Task: estimate the DFT (PBEsol) result for the (11-20) surface plane of titanium chromium antimonide (TiCrSb2) (P-3m1, No. 164) (4.0 Å thick layer).
Answer: surface energy per unit area 1.16 J/m2

Q: What does WC give for the (010) surface of cotunnite-type CaH2 (Pnma) (8.9 Å film) (remark: doubtful: it includes the strain energy of another functional's geometry)?
A: The surface energy per unit area is 0.74 J/m2.

Task: estimate the DFT-LDA result for the (100) surface plane of titanium iridium nickel silicide (Ti2IrNiSi2) (Pmn21, No. 31) (5.6 Å thick layer) (remark: doubtful: it includes the strain energy of another functional's geometry).
Answer: surface energy per unit area 2.85 J/m2

Q: What does DFT (PBEsol) give for the (110) surface plane of TiWGe2Si2 (F222, No. 22) (6.2 Å thick layer)?
A: The surface energy per unit area is 2.15 J/m2.